DFT results

Task: estimate the PBEsol result for Sn2Al2Sr3 [Immm, orthorhombic] (+4.5% biaxial strain in the (001) plane, other dimensions held).
Answer: density of states within about 0.2 eV of the Fermi level 0.333 states/eV per atom, energy relative to the unstrained cell 33.21 meV/atom and mean in-plane stress, positive in tension 3.465 GPa